First-principles data

r2SCAN-L run on Ta5VCr2 intermetallic in No. 139, (110) plane strained biaxially by +4.5% finished: D(E) averaged from about 0.2 eV below to about 0.2 eV above EF = 1.228 states/eV per atom
DFT (r2SCAN) run on ordered GaP0.6As0.4 in No. 5, (010) plane strained biaxially by -1% finished: directional harmonic mean hole mass ⟨1/mh*⟩⁻¹ = 0.201 m_e, energy difference ΔE with respect to the unstrained lattice = 1.879 meV atom⁻¹, mean in-plane normal stress in the tension-positive convention = -1.403 GPa